tungsten disilicide [No. 139], C on Si's site at the stacking fault on (110), 1/4[1-11] translation across the fault plane / DFT (r2SCAN) / μ(C) at the nearest site to the fault plane 0.13 μB